Calculated properties

In$_2$NbTi$_3$ (space group Cmmm, No. 65) by DFT-r2SCAN → shear modulus G 54 GPa, Young's modulus E 140 GPa
Ti3Tc (space group Immm) by DFT-r2SCAN → shear modulus G 72 GPa, Young's modulus E 187 GPa
alpha-AgVO3 (space group C2/c), no spin by DFT-r2SCAN → theoretical density 4.76 g cm⁻³, atomization energy per atom 5.06 eV per atom; vs lab value: AgVO3 (orthorhombic): density 5200 kg/m³
Ca4Ag3Zn (space group Pmm2) by OFR2 → theoretical density 4.42 g cm⁻³
Ba$_7$O$_{88}$SrTa$_{32}$ (space group P312, No. 149) by DFT-r2SCAN → magnetization M 0.00 Bohr magnetons per atom
Li$_{16}$O$_{48}$SbTa$_{15}$ (021) (space group Cm, No. 8) by DFT-r2SCAN → γ$_{surf}$ 0.88 J m⁻²
AsCuPtS$_2$ (130) (space group Cmc2$_1$, No. 36) by DFT-r2SCAN → γ$_{surf}$ 0.73 J m⁻²
BaNbS$_3$ (space group P6$_3$/mmc, No. 194) by r2SCAN+rVV10 → bulk modulus 57 GPa
As$_2$CuGa$_3$Se$_2$ (space group P$\bar{4}$m2, No. 115) by DFT-r2SCAN → magnetization M 0.00 Bohr magnetons per atom
AlGe$_3$O$_{14}$Sc$_3$Ti (space group R$\bar{3}$m, No. 166), no spin by DFT-r2SCAN → volume 9.9 Å^3/atom
Y4PbS2 (space group Cmcm) by r2SCAN+rVV10 → formation enthalpy -1.59 eV per atom
AsBa$_2$HoO$_6$ (space group Fm$\bar{3}$m, No. 225) by DFT-r2SCAN → volume 13.7 Å^3/atom
AlNa$_2$O$_4$Rh (space group C2/m, No. 12) by DFT-r2SCAN → high-frequency dielectric constant ε$_∞$ (r2SCAN) 4.07
Ag$_3$MgY$_4$ (space group Pmmm, No. 47) by DFT-r2SCAN → volume 24.6 Å^3/atom
CdGaSbSe (space group Pca2$_1$, No. 29) by r2SCAN+rVV10 → theoretical density 5.61 g cm⁻³, decomposition energy (negative if stable) 27 meV/atom, atomization energy per atom 2.90 eV per atom
CNTi$_2$ (001) (space group P4/mmm, No. 123) by DFT-PBEsol → γ$_{surf}$ 1.64 J m⁻²
Hf$_{15}$O$_{32}$Tc (space group Cm, No. 8) by DFT-r2SCAN → shear modulus G 101 GPa, Young's modulus E 267 GPa
BaLi$_2$Se$_4$Sn (space group Ama2, No. 40) by HSE06+D3 → magnetization M 0.00 Bohr magnetons per atom
Pd$_3$S$_4$ (space group Fd$\bar{3}$m, No. 227) by DFT-r2SCAN → formation enthalpy -0.33 eV per atom
AuLa$_3$N (120) (space group Pnma, No. 62) by DFT-r2SCAN → electron work function 2.48 eV
Hf$_4$N$_5$ (space group I4/m, No. 87) by r2SCAN+rVV10 → shear modulus G 154 GPa, Young's modulus E 379 GPa
Ga$_2$O$_7$Si$_2$ (space group P2$_1$/c, No. 14) by DFT-HSE06 → calculated minimum direct band gap 5.92 eV
Cd$_{15}$Hg$_8$NbS$_8$Se$_{16}$ (space group P1, No. 1) by r2SCAN+rVV10 → volume 27.6 Å^3/atom
wolframite-type InO$_4$V (space group P2/c, No. 13), neutral vacancy on the In sublattice, In-rich by r2SCAN+rVV10 → ΔE$_f$ 7.12 eV
GeSTe (space group P2$_1$/c, No. 14) by r2SCAN+rVV10 → formation enthalpy -0.21 eV per atom
Al$_7$Ta$_6$ (space group R$\bar{3}$m, No. 166) by DFT-r2SCAN → shear modulus G 103 GPa, Young's modulus E 257 GPa
Ba$_3$O$_4$Sn (001) (space group P2$_1$/c, No. 14) by DFT-r2SCAN (remark: perhaps lowered by a distortion) → γ$_{surf}$ 0.52 J m⁻²
BaCu$_4$P$_2$ (space group R$\bar{3}$m, No. 166) by DFT-r2SCAN → formation enthalpy -0.44 eV per atom
L12 ScGa3 (space group Pm-3m), (211) surface by DFT-r2SCAN → electron work function 3.99 eV
Li$_2$Mg$_3$Si$_2$ (space group R3m, No. 160) by DFT-HSE06 → calculated energy band gap 0.37 eV
GaPSc$_2$ (space group Cmcm, No. 63) by DFT-r2SCAN → theoretical density 4.07 g cm⁻³, decomposition energy (negative if stable) 8 meV/atom, atomization energy per atom 4.75 eV per atom, DOS at the Fermi level 0.47 per eV per atom
BGd (space group R$\bar{3}$m, No. 166) by r2SCAN+rVV10 → weighted surface energy γ̄ (Wulff shape) 1.26 J m⁻², dominant facet family's share of the equilibrium crystal shape (ECS) area 24 %, flatness of the equilibrium crystal habit 1.43, degree of elongation of the equilibrium particle shape 1, equilibrium morphology sphericity 0.94, formation energy of a 5-nanometer particle -0.234 eV per atom